Task: estimate the r2SCAN+rVV10 result for a free-standing (011) film of 7 cation layers cut from antipolar orthorhombic (Pbca) ZrO2 (indexed on a 10.1 × 5.3 × 5.1 Å cell, bare) (remark: this method missed its lab check).
Answer: relative change in interlayer spacing from the bulk value for cation layers 1 and 2 (layer 1 at the surface, mean of the two faces) -10.0 %, relative change in interlayer spacing from the bulk value for cation layers 2 and 3 (layer 1 at the surface, mean of the two faces) 2.8 % and relative change in interlayer spacing from the bulk value for cation layers 3 and 4 (layer 1 at the surface, mean of the two faces) -0.1 %